Simulation summary

| Compound | Symmetry | Case | Theory | Calculated E_gap [eV] |
|---|---|---|---|---|
| Ru₅Al₂In | No. 65 | fixed Ni₅Al₂In cell | PBEsol+DMFT | 0.00 |
| CaV₂O₆ (calcium metavanadate) | No. 162 | - | PBEsol+DMFT | 2.40 |